Computed values

Q: What does r2SCAN+rVV10 give for WF6 on hydroxylated α-Al2O3(0001) (5.1 terminal OH, 5.1 bridging OH per nm²) (coverage 0.73 per nm², reacted: WOF6 (with O from the surface, on Al)) (remark: not checked against measurements; other products may be lower)?
A: The adsorption energy of the reacted state relative to the gas-phase molecule (negative if exothermic) is -1.58 eV.

Q: What does RPBE on rescaled rev-vdW-DF2 geometries give for outward diffusion of N at the Ru(10-11) surface (the most weakly bound atom of an adsorbed layer of 4.5 N atoms/nm² (3 per cell), with the others left on the surface, from its most stable site 2.15 to 4.3 Å deep to that up to 2.15 Å deep) (remark: not checked against measurements; not the effective barrier, as the route passes a lower minimum that would trap the atom)?
A: The energy of the saddle point relative to the starting site, without zero-point energy is 1.11 eV.

Q: What does r2SCAN molecular dynamics give for a recoil event initiated on the gallium sublattice of GaSb in F-43m, no. 216 (11.9 eV PKA bonded to 4 Sb, 144-atom supercell, 0 K, recoil along [1 1 0.17], 28° from the direction to a bonded neighbor, impact parameter 0.5 Å relative to the Ga atom 4.3 Å ahead, single trajectory)?
A: The potential energy relative to the perfect crystal at 6.95 fs is 0.73 eV, the potential energy relative to the perfect crystal at 8.97 fs is 1.26 eV, the potential energy relative to the perfect crystal at 13.2 fs is 2.82 eV, the potential energy relative to the perfect crystal at 17.86 fs is 4.71 eV, the potential energy relative to the perfect crystal at 26.37 fs is 4.87 eV and the potential energy relative to the perfect crystal at 38.72 fs is 2.66 eV.

Q: What does r²SCAN give for a Zn atom (bonded to 4 O; 3.31 Å from the defect) at interstitial H (charge -1; as H on metal; nearest metals Ga at 1.6 Å, Zn at 2.7 Å, Ga at 3.1 Å, Ga at 3.2 Å and Zn at 3.3 Å) in amorphous In-Ga-Zn oxide (In:Ga:Zn = 1:4:1) (remark: not checked against measurements; a learned potential made the glass; usually not the lowest form at this charge; without the cell's charged background, about 0.2 eV higher per unit of positive charge; with the core hole its sign may differ)?
A: The initial-state Zn 1s core-level shift (CLS) from the mean Zn binding energy in the defect-free film is -0.17 eV and the initial-state ΔBE(Zn 1s) vs. the same atom without the defect is -0.20 eV.

Q: What does PBEsol on rescaled r2SCAN geometries give for a freestanding [100]-oriented nanowire, 2.05 nm in diameter, of Nb in Im-3m, no. 229 (60 atoms per period) (remark: not checked against measurements)?
A: The excess energy with respect to bulk at 0 K is 0.540 eV atom⁻¹ and the excess energy per unit nominal surface area at 0 K is 2.48 J m⁻².

Q: What does HSE06 give for a complex of a Si dopant on a Ga site and a N dopant on an As site in ZB GaAs (most stable geometry for each charge state) (remark: the pair may not be bound; a charge isn't stable at this strain)?
A: The thermodynamic transition level +1/-1 above the valence band edge for +2% biaxial strain on (001), in the most stable defect orientation is 0.958 eV.

Q: What does r2SCAN+rVV10//rev-vdW-DF2 give for SiHI2 on Si-terminated Mo3Si(110) with 3.7 preadsorbed N(CH3)2 per nm² (surface cell area 1.35 nm²) (remark: the same calculation in rev-vdW-DF2 missed its lab check on clean surfaces; the layer rearranges into a higher form than its reference, and a lower one may exist; the search may have missed a lower arrangement of the layer)?
A: The energy of formation from HI(g), SiH4(g) and H2(g) is -2.75 eV.

Q: What does RPBE//rev-vdW-DF2 give for the reaction Ni(CH2CHCH2)(Cp)* → Ni(CH2CHCH2)* + (Cp)* on Ni/Si-terminated NiSi(111) precovered with 3.5 CH3 per nm² (1.16 nm² cell) (remark: the barrier may be far too high, as the path may not begin at the reactant's lowest pose; the layer rearranges into a higher form than its reference, and a lower one may exist)?
A: The energy of the activated complex relative to the reactant in the gas phase is 1.67 eV.

Q: What does G0W0@ωB97X-D3(BJ)//ωB97X-D3(BJ) give for gaseous GeF4(PH3) (name: tetrafluoro(phosphine)germanium) (remark: not checked against measurements)?
A: The vertical ionization energy from occupied level 9 (counted from the HOMO, degenerate levels as one) is 20.1 eV, the vertical ionization energy from occupied level 10 (counted from the HOMO, degenerate levels as one) is 22.8 eV, the vertical ionization energy from occupied level 11 (counted from the HOMO, degenerate levels as one) is 36.4 eV and the vertical ionization energy from occupied level 12 (counted from the HOMO, degenerate levels as one) is 37.3 eV.

Task: estimate the PBEsol ΔSCF on r2SCAN geometries result for an added Ti atom (bonded to 6 O at 1.92 to 2.05 Å; 2.9 Å into the monoclinic HfO2(010) from the electrode's outer plane) at Ti on Hf's site (2.9 Å into the monoclinic HfO2(010) from the electrode's outer plane) in a stack of MIM structure with a monoclinic HfO2(010) dielectric, TiN(001) electrodes and 7.5 × 10¹⁴ cm⁻² of excess O (remark: atoms' shifts narrowly missed their lab check; one small model of the interface; a final state screened by an electron from the metal, up to 1 eV under the poorly screened one).
Answer: Ti 2p3/2 XPS peak position in binding energy (EF = 0, calibrated to one measured peak) 457.15 eV, ΔBE of Ti 2p (reference: mean line inside the electrode, defect absent) 1.58 eV, initial-state (IS) core-level shift ΔEIS of Ti 2p, with the mean binding energy inside the electrode of the defect-free system taken as zero 1.13 eV and Ti 2p final-state shift vs. the mean peak position in the electrode interior in the absence of the defect 0.45 eV

Q: What does RPBE on rescaled r2SCAN geometries give for interstitial He (He_i) diffusion in TiAl3 in I4/mmm, no. 139 (remark: not checked against measurements)?
A: The diffusion barrier in the (001) plane without zero-point correction is 0.63 eV and the ZPE-corrected (001) in-plane migration barrier (ZPE from r2SCAN) is 0.58 eV.

Task: estimate the r2SCAN + transition-state theory result for interstitial O in amorphous Ga-Zn oxide (Ga:Zn = 1:1) (mean over sites) (remark: a learned potential made the glass; not checked against measurements; a lower hop is often missed; leaves out hops that are too fast for the theory, which lowers the mean).
Answer: log10 ν for the lowest-barrier move of the extra oxide ion, ν in s⁻¹, q = -2, at 100 °C 1.4, log10 ν for the lowest-barrier move of the extra oxide ion, ν in s⁻¹, q = -2, at 250 °C 4.7 and log10 ν for the lowest-barrier move of the extra oxide ion, ν in s⁻¹, q = -2, at 400 °C 6.6

Q: What does rev-vdW-DF2 give for the band of the Si-Cl stretch of Cl bonded to Si (one mode per cell) at the reacting site after the step SnCl4(g) → SnCl3* + Cl* (at two bonded surface atoms (bare Si and bare Si)) on Si(110) slab with H atoms on the remaining surface sites (cell area 1.3 nm²) (remark: the product may have lower forms)?
A: The band position (harmonic approximation) is 502 cm^-1.

Task: estimate the HSE06-D3(BJ)//r2SCAN+rVV10 result for the etch step (*Ge)Si(OH)3 + H(g) → *Ge• + SiH(OH)3(g) (H• breaking the last Si-Ge back bond, from the Si side) on Ge(111) with one H on each top Ge atom (1.25 nm² surface cell) (remark: not checked against measurements).
Answer: E_rxn, isolated reactants to isolated products -0.93 eV, reaction energy before product desorption, relative to the separated reactants -1.27 eV and E_des(product) 0.34 eV

Task: estimate the r²SCAN result for an unsupported (110) film with a thickness of 3.95 nm, made of Ir in Fm-3m, no. 225 (decomposed using atomic-sphere projections, conduction along [1-10] at 300 K, film of 29 atomic planes) (remark: a lower magnetic state may have been missed).
Answer: percentage of ballistic conductance due to states more than 75% localized within 5 Å of the surface 4 %

Q: What does PBE0-D3(BJ)/SMD//B3LYP-D4 give for the aqueous oxidation of the Ge-Sn bond of GeF3-SnH3 (a cluster model of GeSn) by HO2⁻ (3 further explicit waters, etchant at 1 mol/L, an alternative to the lowest path found, multistep oxidation) (remark: this method missed its lab check; rough, as a constrained structure stands in for a saddle)?
A: The Gibbs free energy barrier at 25 °C (largest rise from the reactants or any preceding minimum) is 58.6 kJ/mol.